Computed values

We ran DFT (PBEsol) on Bi$_2$FeAlO$_6$ (R3, no. 146) (+1% biaxial strain parallel to (0001)) (remark: not the ground state) and found that its theoretical band gap is 0.82 eV.

When scandium tantalate (I$\bar{4}$m2, no. 119) is calculated with GW (G0W0 from PBE), the theoretical band gap is 4.13 eV.

When Zn$_2$SSe (P3m1, no. 156) (-1% biaxial strain parallel to (0001)) is calculated with hybrid DFT (HSE06), the theoretical band gap is 2.54 eV.

We ran GW (G0W0 from PBE) on wurtzite aluminum nitride (ε = +1% along [1$\bar{1}$00], all other strain components zero) and found that its theoretical band gap is 5.52 eV. In experiments on unstrained AlN (wurtzite, P63mc), the band gap is 6.2 eV (300 K, direct).